First-principles data

Within rev-vdW-DF2//r2SCAN+rVV10, the reaction Zr(PEt3)* + 4 F* → ZrF4(PEt3)(g) at the added Zr atom (originally bonded to 6 F) on β-ZrF4(100) with one added ZrF4 unit (1.54 nm² cell) (remark: not checked against measurements; a state may be metastable) is found to have a desorption energy of the etch product of 1.79 eV. The Zr-F pair (ZrHf–FO) in orthorhombic hafnium(IV) oxide (HfO2) (space group Pca21, orthorhombic) (charge 0, spin 1/2, on the O site with 3 Hf at a mean 2.10 Å, about C1 symmetry, nucleus: Hf with 7 O at 2.06 to 2.25 Å, 3.22 Å from the atom with the most spin) was studied in DD-PBE0 on HSE06 geometries (remark: the electron may be partly the host's own), where its net spin on the atom (in its Voronoi cell) equals 0.095 electrons. Within DD-PBE0 on HSE06 geometries, a Cd-on-Ge substitution (CdGe) in rutile germanium(IV) oxide (space group P42/mnm, tetragonal) (charge 0, spin 1, about D2h symmetry, nucleus: Ge with 6 O at 1.84 to 1.93 Å, 2.94 Å from the atom with the most spin, mean of 2 alike) (remark: the isotropic part lacks core polarization) is found to have an isotropic ⁷³Ge hyperfine coupling a of 7.31 MHz and an axial ⁷³Ge hyperfine coupling b (A∥ = a + 2b) of -0.02 MHz. Within PBEsol on HSE06 geometries, As on Ga's site next to a vacancy of Ga in zinc-blende GaAs (space group F-43m) (charge -2, spin 1/2, about Cs symmetry, nucleus: As with 4 As at 2.50 to 2.58 Å, part of the defect, 2.58 Å from the atom with the most spin) (remark: the isotropic part lacks core polarization; in a test radical the isotropic part was over 25% off the all-electron value) is found to have an isotropic ⁷⁵As hyperfine coupling a of 1983 MHz and an axial ⁷⁵As hyperfine coupling b (A∥ = a + 2b) of 11.8 MHz. Within rev-vdW-DF2, the band of the torsion of OH bonded to Si (the lower in wavenumber of 2 such; one mode per cell) at the reacting site after the step O-Ru(C5H5)(CO)2* + H2O → O-Ru(OH)(CO)2* + CpH (earlier: RuCpEt(CO)2 binds at O-H and loses Et as C2H6) on α-cristobalite SiO2(101) with a single-silanol density of 4.9 nm⁻² (supercell cross-section 1.6 nm²) (remark: such values missed their lab check in r2SCAN+rVV10; the product may have lower forms; less sure, as it couples to atoms that were held) is found to have a harmonic wavenumber of 574 cm-1. Within TASK on r2SCAN+rVV10 geometries, iodine-doped 2H-MoSe2 (P63/mmc) at a doping level of 6.7×10²⁰ atoms/cm³ (2.08% Se-site substitution) (bulk layered host at its undoped r2SCAN+rVV10 lattice constants, regularly spaced neutral dopants, without spin-orbit effects) (remark: not checked against measurements; its carriers are neither clearly free nor bound) is found to have a shift of the valence band edge on doping (aligned at the host's cores) of -0.018 eV, a spectral weight kept by the valence band edge of 99 %, a share of the valence band edge on I of 0.2 % and a spin splitting of the valence band edge (minority minus majority) of 0.031 eV. A Hf atom (bonded to 4 O, and to Ru of the surface) of intact adsorbed Hf(OtBu)4 on bare Ru(0001) (coverage 0.63 per nm²) was studied in RPBE ΔSCF on r2SCAN+rVV10 geometries (remark: not checked against measurements; less sure for a transition metal in a compound), where its core-level Hf 4f7/2 binding-energy shift (relative to Hf bonded to 4 O in gaseous Hf(OtBu)4, after adding the adsorbate-free surface's work function) equals -0.69 eV. Within r2SCAN, the vacancy-Si pair (VO–SiLa) in A-type lanthanum sesquioxide (charge +1, at a 4-fold site of O, C1 but nearly Cs symmetry, local vibrational mode: the 3rd highest of 3, mainly a stretch of O-Si) is found to have a share of the mode's kinetic energy (on an O 1.73 Å from the defect's Si) of 0.39, a share of the mode's kinetic energy (on the defect's Si) of 0.35, a share of the mode's kinetic energy (on an O 1.71 Å from the defect's Si, the higher in share of 2 such) of 0.10, a share of the mode's kinetic energy (on an O 1.71 Å from the defect's Si, the lower in share of 2 such) of 0.08 and an angle of the motion from the c axis (for the defect's Si) of 28 degrees.